HSE06 gives interstitial Co in diamond cubic elemental silicon (charge 0, spin 1/2, about D3d symmetry, nucleus: Si with 1 Co at 2.33 Å and 4 Si at 2.33 to 2.43 Å, 2.33 Å from the atom with the most spin, mean of 6 alike) (remark: not HSE06's ground state; the isotropic part lacks core polarization) a ²⁹Si isotropic hf coupling (Axx + Ayy + Azz)/3 of 13.3 MHz and a ²⁹Si anisotropic hyperfine parameter b (with A∥ = a + 2b) of -0.52 MHz.